Simulation summary

Within r2SCAN, Hf₄IrCu (space group Cmmm, no. 65) is found to have a theoretical band gap including spin-orbit coupling of 0.00 eV.
Ti₂PtCu (space group I4/mmm, no. 139) was studied in r2SCAN, where its theoretical band gap including spin-orbit coupling equals 0.00 eV.
Within r2SCAN, Am3Si4 (space group Immm) is found to have a theoretical band gap including spin-orbit coupling of 0.00 eV.
Li₄PdPtH₄ (space group P4/mmm, no. 123) was studied in HSE06, where its theoretical band gap including spin-orbit coupling equals 0.00 eV.